Task: estimate the WC result for HfSi$_{4}$Ti$_{3}$ (space group P2$_{1}$/m, no. 11) (P21/m order with 30% unlike pairs).
Answer: density of states within about 0.4 eV of the Fermi level 0.394 states/eV per atom

Q: What does r²SCAN give for NbW2MoSe8 (space group P3m1)?
A: The density of states within about 0.4 eV of the Fermi level is 0.203 states/eV per atom.

Task: estimate the SCAN result for MnS$_{2}$ (space group Fd$\bar{3}$m, no. 227) (+1.5% uniaxial strain along [111]).
Answer: density of states within about 0.4 eV of the Fermi level 0.164 states/eV per atom, spin polarisation near the Fermi level -9.04 % and largest spin moment on one atom 2.978 μB
Measurements on unstrained MnS2 (Pa-3) find an ordered moment of 5 μB (for Mn, 4.2 K).

Q: What does GGA-PBEsol give for Nb$_{3}$O$_{8}$W (space group C2/m, no. 12) (-0.75% uniaxial strain along [010]) (remark: doubtful: the average over energy may be far from the value at the Fermi level itself, and can even change the other way)?
A: The density of states within about 0.4 eV of the Fermi level is 0.436 states/eV per atom.

Q: What does PBE+D3(BJ) give for MoS$_{4}$Ta (space group P$\bar{3}$m1, no. 164) (-0.8% biaxial strain in the (10-10) plane) (remark: doubtful)?
A: The density of states within about 0.4 eV of the Fermi level is 0.317 states/eV per atom.

Task: estimate the GGA-PBE result for TiW2NbO8 (space group Pmmm) (+3% uniaxial strain along [010]).
Answer: density of states within about 0.4 eV of the Fermi level 0.472 states/eV per atom, energy relative to the unstrained cell 14.34 meV/atom and uniaxial stress, positive in tension 13.56 GPa

Task: estimate the DFT-LDA result for Al$_{6}$Cu$_{3}$IrRu$_{4}$ (space group Amm2, no. 38) (+4.5% shear strain between [001] and [010]).
Answer: density of states within about 0.4 eV of the Fermi level 0.501 states/eV per atom

Q: What does RPBE+D3 give for Cd$_{3}$O$_{8}$Sn$_{3}$Zn$_{2}$ (space group P4mm, no. 99) (at 4 GPa)?
A: The density of states within about 0.4 eV of the Fermi level is 0.208 states/eV per atom.